Calculations on the (11-20) facet of V6MnGa (R-3m) (slab: large) with r2SCAN yield an adsorption energy of H by r2SCAN of -1.10 eV, an adsorption energy of S by r2SCAN of -3.38 eV and an adsorption energy of H less that of S by r2SCAN of 2.28 eV.
With r2SCAN, we obtain for the (0001) facet of Nb4VS8 (P63/mmc) an adsorption energy of H by r2SCAN of -0.06 eV, an adsorption energy of OH by r2SCAN of -1.455 eV and an adsorption energy of H less that of OH by r2SCAN of 1.39 eV.
Calculations on HfRuSi (Ima2) with r2SCAN yield an adsorption energy of H by r2SCAN of -1.116 eV.
With r2SCAN, we obtain for the (130) facet of VCr2C2 (Cmcm) an adsorption energy of H by r2SCAN of -0.61 eV, an adsorption energy of N by r2SCAN of -0.68 eV and an adsorption energy of H less that of N by r2SCAN of 0.074 eV.